[PBE0-D3(BJ)//ωB97X-D3(BJ)] gas-phase dissociative electron attachment e⁻ + SiF3(OPh) → SiF2(OPh)⁻ + F (remark: not checked against measurements): thermodynamic threshold energy at 0 K = 4.43 eV
[r2SCAN+rVV10//rev-vdW-DF2] Ti(C2H4)Br3(a) → TiBr3(a) + C2H4(a) at the Al-terminated Al3Ti(110) surface (remark: this method puts whole depositions too far uphill; may include the slab's own magnetism; the program warned about an electronic state): ΔrE for separately adsorbed species = 0.37 eV
[HSE06 on r2SCAN geometries] amorphous oxide of Ga and Zn in the atomic ratio 1:1, O atom (bonded to 3 Ga; 3.41 Å from the defect) at interstitial H (charge +1; as a hydroxyl; nearest metals Zn at 2.3 Å, Zn at 2.4 Å, Zn at 2.5 Å, Zn at 2.8 Å and Zn at 3.2 Å) (remark: such values missed their lab check; a learned potential made the glass): ¹⁷O quadrupolar coupling constant C_Q = 4.17 MHz
[r2SCAN + Boltzmann transport with a constant mean free path] hexagonal ReB2 [P63/mmc, no. 194], r2SCAN structure (remark: this method missed its lab check; the mean Hall coefficient's sign depends on the scattering that is assumed; so anisotropic that a polycrystal's value can lie far from the mean): ordinary low-field Hall coefficient RH for B ∥ a at 295 K (negative for electrons) = 1.74 ×10⁻¹⁰ m³/C, 295 K low-field ordinary Hall coefficient (B along c, electrons negative, holes positive) = -2.00 ×10⁻¹⁰ m³/C, direction-averaged ordinary low-field Hall coefficient RH at 295 K (negative for electrons) = 0.492 ×10⁻¹⁰ m³/C
[BEEF-vdW on rescaled rev-vdW-DF2 geometries] substitutional Sb at the Co site 3.0 Å below the Co/Si-terminated CoSi(100) surface (remark: the same calculation in rev-vdW-DF2 missed its lab check on pure metals; the clean slab may be magnetic; run without spin, though it may be magnetic; metastable, as a structure with a displaced host atom lies over 1 eV lower): substitutional formation energy E_f (μ_Sb from gaseous SbH3 minus 3/2 H2, μ_Co from ferromagnetic solid Co) = 3.34 eV
[optB88-vdW//r2SCAN+rVV10] amorphous SiO2 with 4.1 OH per nm², reaction BuPO3H2 → O2P(OH)Bu* + H* (by O-H scission, opening one of the surface's Si-O bonds; BuPO3H2 = butylphosphonic acid), 1.45 nm² cell (remark: not checked against measurements; one patch of a glass that a learned potential made; the slab has a lower form): reaction energy to the adsorbed products relative to the separated reactants (annealed surface) = -1.51 eV
[r2SCAN+rVV10] hydroxyl-terminated α-Al2O3(0001) (15.3 μ-OH/nm²), gain peak (mostly the antisymmetric C-H stretch of CH3 bonded to Si; the lower in wavenumber of 2 such) in the infrared difference spectrum (after less before, reacting groups only, field normal to the surface, 20 cm-1 line width) of the step O-H* + SiMe2(NMe2)2 → O-SiMe2(NMe2)* + HNMe2, 1.4 nm² cell (remark: not checked against measurements; the product may have lower forms): IR intensity gained per cell (single-line equivalent at equal height) = 8.3 km/mol
[scalar-relativistic ωB97M-V] free pair of neutral boron and vanadium atoms, lowest electronic state found, spin-unrestricted (remark: unlike r2SCAN's): number of excess majority-spin electrons at a distance of 0.125 Å = 2, number of excess majority-spin electrons at a distance of 0.15 Å = 2, number of excess majority-spin electrons at a distance of 0.2 Å = 2, number of excess majority-spin electrons at a distance of 0.25 Å = 2, number of excess majority-spin electrons at a distance of 0.3 Å = 2, number of excess majority-spin electrons at a distance of 0.35 Å = 2
[rev-vdW-DF2] otherwise H-terminated Si(110), band of the scissor of BH2 bonded to Si (one mode per cell) at the reacting site after the step BH3(g) → BH2* + H* (at two bonded surface atoms (bare Si and bare Si)), 1.3 nm² cell (remark: not checked against measurements; the product may have lower forms): integrated IR absorption intensity per cell, polarised along the surface normal = 9.8 km/mol
[RPBE] Fe [Im-3m, no. 229], ferromagnetic: magnetization M = 2.27 μB/atom [measured: saturation moment per atom = 2.2 μB (bcc, 0 K)]
[spin-polarized r2SCAN+rVV10 on geometries relaxed without spin] P4mm BaTiO3(001) ferroelectric capacitor with SrO-terminated SrRuO3(001) top and bottom electrodes in short circuit, 17 cation planes thick, ending in TiO2, cubic perovskite SrRuO3 strained to fit the film, abrupt single-domain model, with Hf in place of all the outermost cations at its top interface, polarized toward the top interface (remark: the same calculation in HSE06 missed its lab check): Φn (P pointing away from the interface) = 1.11 eV, electron barrier height for polarization directed toward the interface = 0.36 eV, hole barrier height for polarization directed away from the interface = 1.10 eV, hole Schottky barrier height with polarization pointing toward the interface = 1.85 eV
[PBEsol] orthorhombic antipolar HfO2 (space group No. 61, Pbca) containing lutetium on 3.12% and tantalum on 3.12% of its cation sites, stress-free, one quasi-random Hf30LuTaO64 cell (remark: not checked against measurements): energy relative to the polar orthorhombic Pca2_1 phase = -16.9 meV per formula unit
[r²SCAN] Sr-doped antipolar orthorhombic Pbca HfO2 with 3.12% Sr on the cation sites and 1.56% charge-compensating O vacancies on the O sites, clamped to the polar phase's (111) plane at -1% biaxial strain, in its own lowest orientation, one quasi-random Hf31SrO63 cell (remark: not checked against measurements): relative energy (polar Pca2_1 film = 0) = -20.1 meV per formula unit
[detailed balance with unit sticking on RPBE//rev-vdW-DF2] MoO3(ads) on Mo(110) (remark: the same calculation in rev-vdW-DF2 missed its lab check on binding energies; some starts fell apart, so it may be short-lived): log10 of the desorption rate constant in s⁻¹ at 200 °C = -29.3, log10 of the desorption rate constant in s⁻¹ at 300 °C = -21.1, log10 of the desorption rate constant in s⁻¹ at 400 °C = -15.4
[harmonic transition-state theory on r2SCAN+rVV10//rev-vdW-DF2] the reaction Rh(hfac)* → Rh(CF3C(O)CC(CF3)O)* + H* on Rh(111), hfac: hexafluoroacetylacetonate (remark: the same calculation in rev-vdW-DF2 missed its lab check on barriers; the slab's lower magnetic state isn't used): log10 of the forward rate coefficient in s⁻¹ at 200 °C = 3.2, log10 of the forward rate coefficient in s⁻¹ at 300 °C = 4.9, log10 of the forward rate coefficient in s⁻¹ at 400 °C = 6.2, log10 of the reverse rate constant in s⁻¹ at 300 °C, per site at unit coverages = 2.4
[PBE0-D3(BJ)//ωB97X-D3(BJ)] gas-phase dissociative ionization e⁻ + MoO2(acac) → MoO(acac) + O⁺ + 2 e⁻, acac: acetylacetonato (remark: not checked against measurements; a ground state's spin is unsure): thermodynamic threshold energy at 0 K = 20.16 eV